We ran r2SCAN+rVV10 on rev-vdW-DF2 geometries on an ordered monolayer of the phosphonic acid C6H7O3P (R-PO(OH)2 → RPO3* + H2, R = phenyl) on clean Al(111) single-crystal surface (4.15 molecules per nm², 2 per cell) (remark: not checked against measurements) and found that its work function of the unfunctionalized surface is 4.15 eV.